compound & symmetry & system & method & remark & result \\
\hline
the reaction Ti(C2H5)F3* + H* → TiF3* + C2H6* on Al-terminated γ-TiAl(110) & - & - & RPBE//rev-vdW-DF2 & a much lower path may exist & E_a relative to separately adsorbed reactants 1.03 eV \\
hydrogenated amorphous SiCN with 39 atomic percent hydrogen (simulated as Si36N22C28H54) & - & one CH4 molecule, lowest-energy solute site in one amorphous cell, centred 2.17 Å from the nearest atom of the solute-free host, minimum solute–host separation r(H–H) = 2.11 Å & r2SCAN on r2SCAN+rVV10 geometries & not checked against measurements; the glass is a bond-switching model & solution energy E_sol (gas-phase reference, negative = bound) 0.05 eV \\
otherwise H-covered AlN(0001)-2×2 with N adatoms & - & reaction NH2* + H* → NH3(g) (recombinative desorption) at an adatom and the nearest rest atom (N-H and Al-NH2), simulation cell of area 1.00 nm² & RPBE//r2SCAN+rVV10 & not checked against measurements & energy of the separated products relative to the initial state 3.00 eV; reaction energy (to the adsorbed products, before desorption) 1.78 eV; E_des of the gas-phase product 1.22 eV \\
Mo(321): cyclo[C(CHCH)CCCHCHCH]* → cyclo[C(CHC)CCCHCHCH]* + H* & - & - & harmonic transition-state theory on r2SCAN+rVV10//rev-vdW-DF2 & the same calculation in rev-vdW-DF2 missed its lab check on barriers & log10 k_f(200 °C) in s⁻¹ 9.3; log10 k_f(300 °C) in s⁻¹ 10.0; log10 k_f(400 °C) in s⁻¹ 10.6; 300 °C reverse rate constant per site at unit coverages, log10(k/s⁻¹) 4.2 \\
dissociation of adsorbed PH3 into adsorbed PH2 and H on Ni/Si-terminated NiSi(010) (b < a < c setting) & - & - & harmonic transition-state theory on r2SCAN+rVV10//rev-vdW-DF2 & the same calculation in rev-vdW-DF2 missed its lab check on barriers & log10 k_f(200 °C) in s⁻¹ 8.2; log10 k_f(300 °C) in s⁻¹ 8.8; log10 k_f(400 °C) in s⁻¹ 9.3; 300 °C reverse rate constant per site at unit coverages, log10(k/s⁻¹) 1.6; log10 of the reaction probability per gas-surface collision at 300 °C 0.0 \\
cubic CoSi2 & #225 & unsupported (111) film with a thickness of 1.12 nm, made, 11 atomic planes, both surfaces truncated at the Si plane 1.53 Å above the next Si plane, current in the [10-1] direction at 300 K & RPBE on rescaled r2SCAN geometries & not checked against measurements & G_ball/W (ΔE_F = -0.2 eV) 11.2 G₀/nm; G_ball/W (ΔE_F = -0.1 eV) 10.1 G₀/nm; G_ball/W (ΔE_F = +0.1 eV) 10.1 G₀/nm; G_ball/W (ΔE_F = +0.2 eV) 9.77 G₀/nm \\
HI adsorbed on Sc/Si-terminated ScSi(010) (axes c < a < b) & - & - & RPBE//rev-vdW-DF2 & the same calculation in rev-vdW-DF2 missed its lab check on binding energies & ΔG_ads (harmonic approximation, 200 °C, 10 Pa) 0.83 eV; ΔG_ads (harmonic approximation, 300 °C, 10 Pa) 1.05 eV; ΔG_ads (harmonic approximation, 400 °C, 10 Pa) 1.26 eV \\
SiF(CH3)3(ads) → Si(CH3)3(ads) + F(ads) on the Ir(111) surface & - & - & rev-vdW-DF2 & - & length of the breaking Si-F bond in the transition state 1.91 angstrom; transition-state imaginary-mode wavenumber with immobile slab atoms, sign dropped 98 cm⁻¹; q_Bader(ads) at the TS -0.09 e; change in forward activation energy on including zero-point energy 0.00 eV \\